## Ag (Fm-3m), free-standing 1.19 nm thick (111) film, 5 atomic layers, with 6.9 N atoms/nm² adsorbed in an ordered layer on the top face, 300 K, current along [10-1]
RPBE on rescaled r2SCAN geometries results
remark: not checked against measurements; functionals differ widely on its moments
ballistic conductance per width: 7.61 G₀/nm
ballistic conductance per cross-sectional area: 0.485 ×10¹⁵ S/m²
ratio to the bulk's ballistic conductance per area: 0.560
ratio to the bulk's conductivity (at the same constant relaxation time): 0.368
share of the ballistic conductance in the majority spin channel: 47 %
ratio to the clean film's ballistic conductance (along the same crystal direction): 0.553